Relaxed structures from a DFT study of Re on Al's site in ScAl7N8 (Cm)

They can include metastable forms and reference structures, such as a clean host or a free molecule. Learned potentials proposed many of the starting structures, and made any amorphous part.

A periodic cell (Al27N32ReSc4, charge +1, atomic moments summing to 0.9 μB), relaxed in r2SCAN with forces of up to 0.25 eV/Å left:
64
Lattice="-5.0116 6.3218 5.4805 5.0116 6.3218 -5.4805 -5.0257 6.3218 -5.484" pbc="T T T"
Al 0.005 11.056 -8.209
N -0.625 9.472 -7.414
Al -2.51 9.474 -7.324
Al -2.433 12.641 -7.3
N -0.526 12.64 -7.291
N 1.919 6.319 -5.475
Al -5.004 9.461 -5.466
N -3.048 9.483 -5.471
Sc 0.027 9.507 -5.48
N 2.081 9.472 -5.479
N -2.964 12.641 -5.486
Al -5.004 15.82 -5.466
N -3.048 15.799 -5.471
Al -2.465 11.084 -4.55
N -5.59 7.945 -4.512
Al 2.544 7.887 -4.55
Al -2.499 7.954 -4.495
N -5.605 10.944 -4.515
N -0.583 11.159 -4.496
Al -2.464 14.198 -4.55
N -5.605 14.336 -4.515
N -5.589 17.336 -4.512
N -0.621 7.888 -4.401
Al -4.944 10.985 -2.793
Al -4.944 14.296 -2.793
N -3.099 4.724 -2.708
Al 0.081 4.743 -2.668
N 1.968 4.751 -2.718
Al -5.007 7.903 -2.728
N -3.099 7.913 -2.708
Al 0.081 7.894 -2.669
N 1.968 7.886 -2.718
N -3.057 11.04 -2.736
Al 0.013 11.077 -2.733
N -3.058 14.24 -2.736
N -5.56 12.641 -2.015
N -0.614 6.319 -1.938
N -5.636 9.486 -1.933
Al -7.48 12.641 -1.922
N -0.617 12.64 -1.895
Al -2.431 3.156 -1.821
N -0.521 3.152 -1.82
Al -2.506 6.319 -1.836
Al -7.521 9.486 -1.844
Al -2.431 9.48 -1.821
N -0.52 9.484 -1.82
Al -2.518 12.64 -1.827
Re -5.325 12.639 -0.059
Al -4.968 6.318 0.027
N -3.015 6.319 0.022
Sc -0.01 6.318 0.01
Sc -4.985 9.452 0
N -2.931 9.486 0.002
Sc -9.896 12.64 -0.014
N -7.743 12.64 -0.01
Al -2.457 4.716 0.94
Al -2.457 7.921 0.94
Al -2.467 11.072 0.93
N -5.594 7.8 0.984
Al -7.511 11.005 0.986
N -5.631 11.07 1.081
N -3.088 4.745 2.749
Al -4.998 7.882 2.748
N -3.088 7.893 2.749

A periodic cell (Al27N32ReSc4, charge +1, atomic moments summing to 2.6 μB), relaxed in r2SCAN with forces of up to 0.23 eV/Å left:
64
Lattice="-5.0116 6.3218 5.4805 5.0116 6.3218 -5.4805 -5.0257 6.3218 -5.484" pbc="T T T"
Al 0.004 11.063 -8.205
N -0.63 9.484 -7.423
Al -2.511 9.473 -7.328
Al -2.435 12.641 -7.291
N -0.531 12.64 -7.291
Al -4.997 9.443 -5.466
N -3.032 9.464 -5.466
Sc -0.005 9.461 -5.476
N 2.058 9.457 -5.482
N -2.963 12.641 -5.478
Al -4.997 15.838 -5.466
N -3.032 15.817 -5.466
Sc -5.037 12.64 -5.425
Al -2.459 11.075 -4.554
Al -2.459 14.206 -4.554
N -5.596 7.926 -4.515
Al -2.48 7.929 -4.483
Al 2.543 7.895 -4.537
N -5.617 10.914 -4.525
N -0.579 11.147 -4.506
N -5.616 14.367 -4.525
N -5.596 17.355 -4.515
N -0.61 7.839 -4.343
Al -4.952 10.974 -2.806
Al -4.951 14.306 -2.806
N -3.099 4.73 -2.706
N 1.96 4.755 -2.712
Al -5.007 7.895 -2.725
N -3.098 7.907 -2.706
N 1.96 7.882 -2.712
N -3.06 11.037 -2.743
Al 0.015 11.071 -2.742
N -3.059 14.244 -2.743
Al 0.068 4.757 -2.63
Al 0.068 7.88 -2.63
N -5.557 12.64 -2.084
Al -7.472 12.64 -1.951
N -0.615 6.319 -1.874
N -5.641 9.475 -1.942
Al -2.508 12.64 -1.864
N -0.616 12.641 -1.91
N -0.522 3.145 -1.812
Al -2.435 3.156 -1.819
Al -2.504 6.318 -1.819
Al -7.522 9.486 -1.848
Al -2.435 9.481 -1.819
N -0.521 9.492 -1.811
Re -5.216 12.641 -0.105
Al -4.971 6.318 0.025
N -3.022 6.319 0.029
Sc -5.016 9.499 0.005
N -2.953 9.501 -0.002
Sc -9.883 12.641 -0.031
N -7.72 12.64 -0.043
N -3.11 12.64 -0.02
Al -2.471 4.704 0.929
Al -2.47 7.933 0.929
Al -2.469 11.063 0.944
N -5.591 7.812 0.974
Al -7.491 11.03 0.997
N -5.622 11.12 1.138
N -3.089 4.74 2.741
Al -4.996 7.888 2.738
N -3.089 7.897 2.741

A periodic cell (Al27N32ReSc4, charge +3, atomic moments summing to 0.9 μB), relaxed in r2SCAN with forces of up to 0.21 eV/Å left:
64
Lattice="-5.0116 6.3218 5.4805 5.0116 6.3218 -5.4805 -5.0257 6.3218 -5.484" pbc="T T T"
Al 0.012 11.067 -8.208
N -0.629 9.493 -7.407
Al -2.515 9.473 -7.323
Al -2.433 12.642 -7.298
N -0.528 12.642 -7.297
N 1.853 6.32 -5.468
Al -4.999 9.472 -5.469
N -3.034 9.479 -5.469
Sc -0.014 9.529 -5.482
N 2.044 9.481 -5.485
N -2.975 12.642 -5.49
Al -4.998 15.812 -5.469
N -3.033 15.805 -5.469
Al -2.474 11.087 -4.555
Al -2.474 14.197 -4.555
Al -2.555 7.925 -4.517
N -5.601 7.961 -4.512
Al 2.568 7.974 -4.51
N -5.616 10.951 -4.505
N -0.591 11.163 -4.489
N -5.617 14.333 -4.505
N -5.601 17.323 -4.512
N -0.603 7.775 -4.442
Al -4.956 10.951 -2.794
Al -4.955 14.333 -2.794
N -3.087 4.727 -2.726
N 1.951 4.751 -2.725
Al -5 7.895 -2.728
N -3.087 7.914 -2.726
N 1.951 7.89 -2.725
N -3.077 11.043 -2.733
Al 0.021 11.079 -2.732
N -3.077 14.24 -2.733
Al 0.075 4.748 -2.634
Al 0.075 7.892 -2.634
N -0.626 6.32 -1.95
N -5.64 9.469 -1.927
Al -7.52 12.642 -1.887
N -5.529 12.642 -1.87
Al -2.495 12.642 -1.923
N -0.633 12.642 -1.903
Al -2.442 3.164 -1.826
N -0.526 3.157 -1.828
Al -2.519 6.32 -1.838
Al -7.526 9.489 -1.842
Al -2.441 9.476 -1.826
N -0.525 9.484 -1.828
Al -4.974 6.32 0.023
N -3.025 6.32 0.012
Sc -0.021 6.32 0.011
Sc -5.025 9.432 -0.001
N -2.967 9.482 -0.004
Sc -9.945 12.642 -0.014
N -7.819 12.642 -0.015
Re -5.093 12.642 -0.011
Al -2.473 4.732 0.936
Al -2.473 7.908 0.936
N -5.603 7.799 0.992
Al -7.566 11.037 0.964
Al -2.443 10.988 0.97
N -5.614 11.187 1.039
Al -4.991 7.884 2.749
N -3.075 4.753 2.755
N -3.075 7.887 2.755

A periodic cell (Al27N32ReSc4, charge +4), relaxed in r2SCAN with forces of up to 0.14 eV/Å left:
64
Lattice="-5.0116 6.3218 5.4805 5.0116 6.3218 -5.4805 -5.0257 6.3218 -5.484" pbc="T T T"
Al 0.051 10.939 -8.273
N -0.643 9.482 -7.408
Al -2.52 9.474 -7.343
Al -2.573 12.622 -7.299
N -0.54 12.679 -7.331
Al -2.676 15.815 -7.311
Al 0.037 6.314 -5.453
N 2.006 6.319 -5.466
N -3.039 9.482 -5.467
Sc 0.007 9.495 -5.49
N 2.09 9.473 -5.479
Al -4.946 9.581 -5.532
N -2.948 12.644 -5.483
Sc -5.032 12.662 -5.466
N -3.013 15.809 -5.465
Al -4.981 15.791 -5.443
Al -2.417 7.885 -4.669
Al 2.408 7.906 -4.55
N -0.577 7.814 -4.493
N -5.602 10.956 -4.481
Al -2.456 11.08 -4.543
N -0.584 11.154 -4.499
Al -2.473 14.21 -4.525
N -5.603 14.322 -4.485
N -5.604 17.3 -4.516
N -5.599 8.04 -4.439
Al -4.945 11.156 -2.774
N -3.087 4.721 -2.723
Al 0.026 4.757 -2.739
N 1.938 4.752 -2.726
Re -5.01 7.901 -2.731
N -3.17 7.923 -2.731
Al 0.012 7.88 -2.732
N 1.947 7.885 -2.722
N -3.074 11.048 -2.725
Al 0.032 11.089 -2.744
Al -4.991 14.24 -2.726
N -3.088 14.236 -2.728
N -5.633 9.449 -2.013
N -0.625 12.642 -1.95
N -0.628 6.325 -1.93
Al -2.505 12.664 -1.852
Al -2.435 3.135 -1.832
N -0.523 3.158 -1.828
Al -2.467 6.209 -1.776
N -0.502 9.481 -1.822
Al -2.377 9.597 -1.756
Al -7.465 12.647 -1.836
N -5.547 12.638 -1.804
N -3.028 6.317 0.022
Sc -5.035 9.505 0.033
N -2.972 9.481 -0.001
N -7.997 12.641 -0.003
Sc -0.018 12.62 -0.046
Al -4.94 6.33 0.147
Al -7.479 11.088 0.944
Al -2.458 4.713 0.957
N -5.595 7.836 0.988
Al -2.455 7.925 0.958
Al -2.468 11.046 0.95
N -5.599 11.162 0.991
N -3.066 4.751 2.757
Al -4.968 7.887 2.752
N -3.071 7.884 2.756

A periodic cell (Al27N32ReSc4, charge +2, atomic moments summing to 1.8 μB), relaxed in r2SCAN with forces of up to 0.21 eV/Å left:
64
Lattice="-5.0116 6.3218 5.4805 5.0116 6.3218 -5.4805 -5.0257 6.3218 -5.484" pbc="T T T"
Al 0.047 10.976 -8.243
N -0.64 9.475 -7.419
Al -2.518 9.474 -7.335
Al -2.51 12.606 -7.287
N -0.54 12.582 -7.27
Al -2.613 15.832 -7.306
Al 0.027 6.321 -5.457
N 1.984 6.319 -5.47
Al -4.956 9.549 -5.511
N -3.032 9.483 -5.468
Sc -0.015 9.492 -5.49
N 2.061 9.484 -5.484
N -2.964 12.644 -5.477
N -3.037 15.808 -5.462
Al -4.992 15.8 -5.447
Al -2.443 7.887 -4.588
Al 2.463 7.913 -4.568
N -0.574 7.812 -4.488
N -5.632 8.03 -4.544
N -5.6 10.97 -4.493
Al -2.467 11.081 -4.539
N -0.592 11.153 -4.489
Al -2.472 14.21 -4.534
N -5.607 14.325 -4.487
N -5.604 17.303 -4.502
Al -4.958 11.123 -2.762
N -3.077 4.721 -2.725
N 1.933 4.748 -2.726
Al 0.025 4.76 -2.735
Re -5.073 7.915 -2.729
N -3.083 7.907 -2.723
Al 0.039 7.88 -2.732
N 1.988 7.883 -2.721
N -3.074 11.046 -2.723
Al 0.026 11.083 -2.74
Al -4.984 14.242 -2.733
N -3.079 14.236 -2.727
N -0.623 6.328 -1.939
N -5.68 9.541 -1.944
N -0.629 12.643 -1.949
Al -2.437 3.15 -1.828
N -0.523 3.163 -1.83
Al -2.491 6.273 -1.814
Al -2.409 9.524 -1.798
N -0.505 9.477 -1.823
N -5.543 12.649 -1.819
Al -7.459 12.651 -1.836
Al -2.509 12.651 -1.848
N -3.023 6.319 0.022
Sc -0.014 6.339 0.006
Sc -5.015 9.506 0.04
N -2.953 9.485 0
N -7.973 12.645 -0.005
Sc 0.003 12.619 -0.043
Al -4.951 6.313 0.099
Al -2.459 4.721 0.948
Al -7.482 11.081 0.944
Al -2.465 11.053 0.946
N -5.595 7.821 0.982
Al -2.459 7.92 0.953
N -5.602 11.165 0.991
Al -4.977 7.888 2.747
N -3.078 4.761 2.754
N -3.076 7.887 2.755

A periodic cell (Al27N32ReSc4), relaxed in r2SCAN with forces of up to 0.24 eV/Å left:
64
Lattice="-5.0116 6.3218 5.4805 5.0116 6.3218 -5.4805 -5.0257 6.3218 -5.484" pbc="T T T"
Al 0.048 10.964 -8.25
N -0.641 9.467 -7.414
Al -2.521 9.484 -7.324
Al -2.498 12.617 -7.291
Al -2.607 15.851 -7.344
N -0.537 12.485 -7.216
N -2.966 6.327 -5.483
Al 0.033 6.308 -5.467
N -3.027 9.495 -5.458
Sc -0.036 9.51 -5.474
N 2.026 9.526 -5.486
Al -4.983 9.568 -5.469
N -2.951 12.653 -5.471
Al -5.003 15.829 -5.454
N -3.054 15.806 -5.472
N 1.987 6.347 -5.448
Sc -5.049 6.415 -5.383
Al -2.445 7.877 -4.569
N -0.569 7.807 -4.508
Al 2.511 7.969 -4.529
N -5.671 8.163 -4.492
N -5.601 11.067 -4.544
Al -2.479 11.089 -4.519
Al -2.467 14.225 -4.528
N -5.613 14.348 -4.486
N -5.617 17.308 -4.497
N -0.611 11.161 -4.44
Al 0.028 4.732 -2.782
Al -5.001 11.129 -2.785
N -3.065 4.712 -2.741
N 1.935 4.751 -2.723
N -2.955 7.87 -2.726
Al 0.024 7.88 -2.745
N 1.94 7.882 -2.705
N -3.091 11.051 -2.706
Al 0.003 11.112 -2.688
Al -4.991 14.243 -2.732
N -3.084 14.238 -2.717
Re -4.966 7.833 -2.535
N -5.795 9.643 -2.076
N -0.604 6.301 -1.97
N -0.625 12.67 -1.871
Al -2.44 3.157 -1.818
N -0.529 3.177 -1.818
Al -2.457 6.261 -1.818
Al -2.434 9.484 -1.795
N -0.514 9.481 -1.82
Al -7.48 12.659 -1.824
N -5.558 12.673 -1.827
Al -2.505 12.655 -1.817
Sc -5.04 9.406 -0.163
N -3.032 6.34 0.02
Sc 0.008 6.389 -0.03
N -2.947 9.498 0.006
Al -4.974 6.321 0.133
Al -7.457 11.072 0.916
N -5.578 11.117 0.933
Al -2.479 11.056 0.942
Al -2.462 4.752 0.951
N -5.607 7.822 1.028
Al -2.467 7.943 0.953
N -3.121 4.803 2.743
Al -4.988 7.903 2.773
N -3.082 7.902 2.762

A periodic cell (Al27N32ReSc4, atomic moments summing to 1.7 μB), relaxed in r2SCAN with forces of up to 0.27 eV/Å left:
64
Lattice="-5.0116 6.3218 5.4805 5.0116 6.3218 -5.4805 -5.0257 6.3218 -5.484" pbc="T T T"
Al 0.032 10.968 -8.246
N -0.645 9.456 -7.42
Al -2.525 9.479 -7.334
Al -2.528 12.606 -7.301
Al -2.602 15.829 -7.343
N -0.597 12.464 -7.217
N 1.985 6.336 -5.457
Al -4.989 9.536 -5.477
N -3.03 9.494 -5.473
Sc -0.024 9.513 -5.482
N 2.038 9.512 -5.486
N -2.973 12.648 -5.475
Al -4.997 15.817 -5.455
N -3.051 15.804 -5.473
Sc -5.037 6.383 -5.409
Al -2.435 7.888 -4.603
N -0.567 7.809 -4.519
Al 2.532 7.95 -4.54
N -5.644 8.104 -4.524
N -5.599 11.023 -4.527
Al -2.472 11.089 -4.53
N -0.599 11.172 -4.462
Al -2.479 14.215 -4.53
N -5.605 14.333 -4.49
N -5.615 17.295 -4.498
Al 0.021 4.732 -2.782
N -2.934 7.902 -2.751
Al 0.023 7.876 -2.754
Al -4.997 11.096 -2.777
N -3.077 4.722 -2.737
N 1.923 4.737 -2.735
N 1.934 7.875 -2.719
N -3.086 11.046 -2.712
Al 0.017 11.111 -2.713
Al -4.99 14.231 -2.734
N -3.087 14.237 -2.717
Re -4.89 7.806 -2.495
N -0.606 6.301 -1.97
N -5.766 9.58 -2.041
N -0.624 12.655 -1.889
Al -2.44 3.156 -1.821
N -0.531 3.174 -1.83
Al -2.466 6.274 -1.817
Al -2.4 9.511 -1.796
N -0.499 9.482 -1.828
Al -7.472 12.648 -1.834
N -5.553 12.65 -1.833
Al -2.502 12.653 -1.825
Sc -5.011 9.393 -0.114
N -3.005 6.321 0.023
Sc -0.012 6.358 -0.021
N -2.922 9.494 0.003
N -7.964 12.646 -0.012
Al -4.978 12.624 0.011
Al -4.961 6.347 0.077
Al -2.457 7.928 0.949
Al -7.459 11.072 0.917
N -5.582 11.117 0.936
Al -2.472 11.056 0.941
Al -2.457 4.734 0.951
N -5.623 7.812 1.03
N -3.103 4.782 2.745
Al -4.993 7.891 2.768
N -3.082 7.892 2.755

A periodic cell (Al27N32ReSc4, charge -2), relaxed in r2SCAN with forces of up to 0.24 eV/Å left:
64
Lattice="-5.0116 6.3218 5.4805 5.0116 6.3218 -5.4805 -5.0257 6.3218 -5.484" pbc="T T T"
Al 0.085 10.985 -8.289
N -0.617 9.455 -7.456
Al -2.499 9.512 -7.353
Al -2.638 12.627 -7.301
N -0.778 12.284 -7.1
N -2.904 6.335 -5.487
N 1.988 6.338 -5.455
Al -4.952 9.524 -5.455
N -2.993 9.538 -5.503
N 2.04 9.515 -5.484
Sc -0.029 9.551 -5.505
N -3.053 12.667 -5.461
Al -4.979 15.807 -5.482
N -3.03 15.793 -5.486
Sc -4.982 6.381 -5.293
N -0.55 7.834 -4.571
Al -2.438 7.932 -4.573
Al 2.551 7.951 -4.527
N -5.635 8.108 -4.539
N -5.577 11.007 -4.514
Al -2.461 11.128 -4.532
Al -2.482 14.208 -4.525
N -5.589 14.335 -4.497
N -5.634 17.241 -4.52
N -0.576 11.198 -4.428
N -3.023 4.662 -2.77
Al -0.027 4.747 -2.794
N 1.878 4.744 -2.757
Al -0.052 7.902 -2.774
N -2.917 8.052 -2.81
Al -4.96 11.068 -2.759
N 1.866 7.901 -2.736
N -3.053 11.111 -2.717
Al 0.041 11.12 -2.676
Al -4.968 14.228 -2.744
N -3.066 14.238 -2.704
Re -5.103 7.448 -2.458
N -0.688 6.318 -2.01
N -5.681 9.577 -2.016
Al -2.692 6.402 -1.911
Al -7.521 9.483 -1.874
N -5.535 12.658 -1.852
Al -2.413 3.159 -1.813
N -0.511 3.183 -1.81
Al -2.424 9.525 -1.844
N -0.504 9.509 -1.823
Al -7.448 12.653 -1.83
Al -2.458 12.668 -1.807
N -0.578 12.664 -1.825
Sc -0.11 6.344 -0.058
Sc -5.006 9.332 -0.144
N -2.93 9.486 -0.018
Al -4.973 12.63 -0.007
N -2.946 6.318 0.074
Al -4.902 6.368 0.112
Al -2.482 11.047 0.927
Al -7.425 11.061 0.903
N -5.556 11.1 0.9
Al -2.429 4.722 0.965
Al -2.441 7.944 0.95
N -5.627 7.798 1.087
N -3.074 4.775 2.761
Al -4.974 7.894 2.81
N -3.062 7.907 2.762

A periodic cell (Al27N32ReSc4, charge -2, atomic moments summing to 1.5 μB), relaxed in r2SCAN with forces of up to 0.23 eV/Å left:
64
Lattice="-5.0116 6.3218 5.4805 5.0116 6.3218 -5.4805 -5.0257 6.3218 -5.484" pbc="T T T"
Al 0.037 10.996 -8.269
N -0.631 9.43 -7.453
Al -2.5 9.485 -7.35
Al -2.503 12.572 -7.273
N -0.66 12.243 -7.092
N -2.92 6.332 -5.485
N -2.996 9.523 -5.485
N 2.014 9.527 -5.489
Al -4.959 9.568 -5.488
Sc -0.053 9.559 -5.506
N -3.01 12.656 -5.454
Al -4.991 15.8 -5.471
N -3.04 15.794 -5.475
N 1.981 6.336 -5.448
Sc -5.012 6.393 -5.267
Al -2.439 7.903 -4.563
Al 2.552 7.96 -4.551
N -5.657 8.171 -4.6
N -0.545 7.831 -4.54
N -5.593 11.051 -4.54
Al -2.456 11.113 -4.516
Al -2.471 14.208 -4.52
N -5.607 14.32 -4.5
N -5.641 17.23 -4.516
N -0.591 11.184 -4.408
N -3.053 4.704 -2.753
Al 0.005 4.736 -2.808
Al 0.034 7.888 -2.769
N -2.953 7.953 -2.763
Al -4.972 11.116 -2.781
N 1.902 4.731 -2.748
N 1.974 7.869 -2.712
N -3.063 11.082 -2.71
Al 0.023 11.12 -2.67
Al -4.978 14.228 -2.746
N -3.075 14.236 -2.703
Re -5.081 7.643 -2.52
N -0.631 6.313 -2.012
N -5.726 9.667 -2.046
Al -2.538 6.337 -1.876
Al -7.536 9.511 -1.86
Al -2.436 3.168 -1.818
N -0.526 3.195 -1.831
Al -2.433 9.491 -1.824
N -0.5 9.476 -1.827
Al -7.46 12.651 -1.827
N -5.543 12.673 -1.844
Al -2.468 12.659 -1.802
N -0.595 12.66 -1.817
Sc -5.037 9.316 -0.172
Sc -0.044 6.363 -0.062
N -2.999 6.322 0.02
N -2.945 9.478 -0.015
Al -4.98 12.627 -0.001
Al -4.977 6.366 0.075
Al -2.465 7.927 0.937
Al -2.484 11.036 0.927
Al -7.438 11.068 0.912
N -5.571 11.106 0.907
Al -2.456 4.741 0.95
N -5.631 7.795 1.099
N -3.097 4.785 2.753
Al -4.987 7.886 2.813
N -3.075 7.893 2.757

A periodic cell (Al27N32ReSc4, charge -4, atomic moments summing to 1.5 μB), relaxed in r2SCAN with forces of up to 0.32 eV/Å left:
64
Lattice="-5.0116 6.3218 5.4805 5.0116 6.3218 -5.4805 -5.0257 6.3218 -5.484" pbc="T T T"
Al 0.038 11.073 -8.2
N -0.601 9.436 -7.501
Al -2.471 9.505 -7.384
Al -2.472 12.658 -7.299
Al -2.694 15.785 -7.321
N -0.636 12.434 -7.155
N 1.89 6.304 -5.465
Sc -0.167 9.541 -5.509
N 1.905 9.532 -5.494
N -2.849 9.579 -5.541
Sc -5.024 12.624 -5.478
N -2.972 12.682 -5.445
Al -5.038 15.848 -5.421
N -3.111 15.794 -5.422
Sc -4.937 6.477 -5.264
Al -4.877 9.414 -5.179
N -0.55 7.794 -4.577
Al -2.512 7.885 -4.567
Al 2.308 7.929 -4.503
N -5.649 10.998 -4.514
Al -2.428 11.142 -4.512
Al -2.461 14.235 -4.518
N -5.598 14.312 -4.502
N -5.605 17.347 -4.473
N -0.573 11.211 -4.4
Re -4.545 8.111 -2.888
Al -4.927 10.847 -2.791
N -3.048 4.695 -2.726
Al 0.047 4.684 -2.744
N 1.934 4.757 -2.745
N -2.493 7.875 -2.669
Al -0.218 7.867 -2.722
N 1.741 7.861 -2.678
N -3.004 11.158 -2.707
Al -4.956 14.195 -2.747
N -3.05 14.254 -2.7
Al 0.001 11.148 -2.649
N -0.586 6.202 -1.91
N -5.917 9.554 -1.921
Al -7.415 12.597 -1.864
N -5.51 12.593 -1.895
N -0.494 3.143 -1.76
Al -2.414 3.157 -1.766
Al -2.47 6.255 -1.811
Al -2.476 9.528 -1.805
N -0.509 9.555 -1.769
Al -2.465 12.693 -1.775
N -0.586 12.704 -1.809
Sc -4.962 9.383 -0.176
N -7.833 12.583 -0.06
Al -4.987 6.331 0.036
N -3.024 6.323 0.038
Al -5.048 12.584 -0.023
N -2.865 9.512 0.058
N -0.923 1.718 0.947
Al -2.446 7.923 0.948
Al -7.438 11.039 0.924
Al -2.458 11.094 0.949
Al -2.497 4.703 0.957
N -5.592 7.825 1.021
N -5.565 11.062 0.961
N -3.138 4.776 2.741
Al -4.974 7.899 2.797
N -3.055 7.882 2.757

A periodic cell (Al27N32ReSc4, charge -3, atomic moments summing to 0.7 μB), relaxed in r2SCAN with forces of up to 0.22 eV/Å left:
64
Lattice="-5.0116 6.3218 5.4805 5.0116 6.3218 -5.4805 -5.0257 6.3218 -5.484" pbc="T T T"
Al 0.064 11.051 -8.281
N -0.615 9.45 -7.47
Al -2.49 9.514 -7.362
Al -2.609 12.6 -7.287
N -0.796 12.224 -7.076
N -2.89 6.334 -5.488
N 1.979 6.331 -5.454
Al -4.949 9.522 -5.464
N -2.986 9.543 -5.509
N 2.03 9.517 -5.481
Sc -0.038 9.583 -5.521
N -3.073 12.667 -5.451
Al -4.983 15.802 -5.476
N -3.036 15.789 -5.48
Sc -4.975 6.369 -5.256
N -0.535 7.848 -4.58
Al -2.426 7.933 -4.579
N -5.647 8.111 -4.583
Al 2.555 7.947 -4.533
N -5.574 11.001 -4.513
Al -2.451 11.136 -4.529
Al -2.486 14.202 -4.518
N -5.589 14.326 -4.498
N -5.647 17.223 -4.522
N -0.573 11.212 -4.417
N -3.021 4.65 -2.77
Al -0.036 4.747 -2.803
N 1.863 4.735 -2.763
Al -0.041 7.9 -2.778
N -2.888 8.066 -2.819
Al -4.959 11.077 -2.757
N 1.89 7.888 -2.728
N -3.05 11.112 -2.712
Al 0.041 11.127 -2.676
Al -4.967 14.233 -2.745
N -3.069 14.232 -2.695
Re -5.054 7.489 -2.454
N -0.691 6.319 -2.022
N -5.693 9.616 -2.003
Al -2.722 6.406 -1.913
Al -7.517 9.483 -1.865
N -5.536 12.665 -1.857
Al -2.419 3.159 -1.812
N -0.515 3.187 -1.813
Al -2.418 9.525 -1.838
N -0.493 9.507 -1.822
Al -7.447 12.65 -1.83
Al -2.452 12.667 -1.799
N -0.576 12.66 -1.81
Sc -5.005 9.295 -0.15
Sc -0.128 6.338 -0.067
Al -4.925 6.408 0.032
N -2.925 9.481 -0.015
Al -4.978 12.629 -0.01
N -2.927 6.307 0.084
Al -2.443 7.933 0.948
Al -2.487 11.041 0.929
Al -7.422 11.056 0.91
N -5.559 11.101 0.895
Al -2.432 4.719 0.97
N -5.644 7.791 1.112
N -3.076 4.773 2.766
Al -4.98 7.886 2.819
N -3.065 7.904 2.764

A periodic cell (Al27N32ReSc4, charge -3, atomic moments summing to 2.3 μB), relaxed in r2SCAN with forces of up to 0.23 eV/Å left:
64
Lattice="-5.0116 6.3218 5.4805 5.0116 6.3218 -5.4805 -5.0257 6.3218 -5.484" pbc="T T T"
Al 0.043 10.98 -8.256
N -0.635 9.396 -7.475
Al -2.502 9.52 -7.363
Al -2.502 12.645 -7.307
Al -2.521 15.788 -7.345
N -0.734 12.128 -7.057
N -2.907 6.343 -5.49
N 1.972 6.327 -5.462
Al -4.963 9.515 -5.467
N -3.001 9.545 -5.511
N 2.026 9.529 -5.489
Sc -0.042 9.606 -5.535
N -3.046 12.68 -5.468
Al -4.983 15.807 -5.468
N -3.038 15.799 -5.47
Sc -4.994 6.371 -5.304
Al -2.421 7.944 -4.596
N -0.539 7.858 -4.596
N -5.674 8.089 -4.613
Al 2.531 7.95 -4.533
N -5.57 10.995 -4.513
Al -2.449 11.143 -4.54
Al -2.48 14.205 -4.522
N -5.584 14.322 -4.504
N -5.642 17.241 -4.507
N -0.578 11.212 -4.406
N -3.053 4.684 -2.762
Al -0.017 4.766 -2.795
N 1.877 4.757 -2.764
Al -0.066 7.906 -2.785
N -2.858 8.05 -2.825
Al -4.967 11.055 -2.757
N 1.836 7.906 -2.746
N -3.059 11.106 -2.717
Al 0.041 11.122 -2.679
Al -4.969 14.203 -2.75
N -3.07 14.238 -2.698
Re -4.999 7.533 -2.426
N -0.697 6.323 -2.009
N -5.705 9.599 -1.986
Al -2.67 6.407 -1.862
N -5.539 12.641 -1.859
Al -2.426 3.174 -1.815
N -0.52 3.199 -1.823
Al -2.414 9.529 -1.839
N -0.502 9.515 -1.809
Al -7.452 12.648 -1.832
Al -2.462 12.666 -1.806
N -0.585 12.66 -1.823
Sc -0.093 6.333 -0.069
Sc -5.019 9.312 -0.118
Al -4.911 6.4 0.014
N -2.929 9.481 -0.014
Al -4.982 12.634 -0.011
N -2.913 6.306 0.103
Al -2.49 11.045 0.93
Al -7.434 11.072 0.915
N -5.57 11.118 0.91
Al -2.428 4.718 0.977
Al -2.44 7.932 0.955
N -5.641 7.788 1.11
N -3.077 4.768 2.772
Al -4.985 7.891 2.815
N -3.073 7.905 2.766

A periodic cell (Al27N32ReSc4, charge -1, atomic moments summing to 0.8 μB), relaxed in r2SCAN with forces of up to 0.30 eV/Å left:
64
Lattice="-5.0116 6.3218 5.4805 5.0116 6.3218 -5.4805 -5.0257 6.3218 -5.484" pbc="T T T"
Al 0.049 10.954 -8.268
N -0.634 9.439 -7.438
Al -2.509 9.48 -7.342
Al -2.542 12.576 -7.28
N -0.641 12.322 -7.123
N -2.934 6.332 -5.481
N 1.987 6.339 -5.45
N -3.004 9.517 -5.48
Sc -0.047 9.531 -5.49
N 2.02 9.525 -5.489
Al -4.963 9.569 -5.481
N -2.998 12.654 -5.461
Al -4.988 15.809 -5.472
N -3.034 15.796 -5.482
Sc -5.019 6.406 -5.31
Al -2.445 7.902 -4.559
Al 2.542 7.962 -4.552
N -5.651 8.172 -4.557
N -0.554 7.817 -4.527
N -5.593 11.054 -4.539
Al -2.465 11.106 -4.52
Al -2.471 14.211 -4.524
N -5.606 14.333 -4.496
N -5.629 17.256 -4.514
N -0.594 11.172 -4.418
N -3.059 4.71 -2.752
Al 0.008 4.732 -2.8
N -2.981 7.942 -2.754
Al 0.035 7.886 -2.763
Al -4.969 11.112 -2.785
N 1.909 4.729 -2.746
N 1.972 7.872 -2.715
N -3.062 11.08 -2.713
Al 0.025 11.113 -2.673
Al -4.979 14.227 -2.743
N -3.073 14.241 -2.71
Re -5.115 7.615 -2.525
N -5.713 9.633 -2.065
N -0.623 6.311 -2.002
Al -2.519 6.329 -1.869
Al -7.541 9.515 -1.869
Al -2.432 3.167 -1.818
N -0.524 3.187 -1.827
Al -2.43 9.494 -1.829
N -0.501 9.476 -1.828
Al -7.462 12.653 -1.824
N -5.544 12.666 -1.839
Al -2.475 12.66 -1.809
N -0.596 12.662 -1.833
Sc -5.033 9.354 -0.166
Sc -0.038 6.371 -0.05
N -3.005 6.329 0.019
N -2.95 9.481 -0.019
Al -4.978 12.626 0.002
Al -4.952 6.332 0.126
Al -2.45 4.743 0.947
Al -2.462 7.936 0.943
Al -2.482 11.04 0.925
Al -7.443 11.069 0.909
N -5.569 11.101 0.91
N -5.618 7.802 1.065
N -3.093 4.785 2.749
Al -4.984 7.892 2.795
N -3.075 7.893 2.757
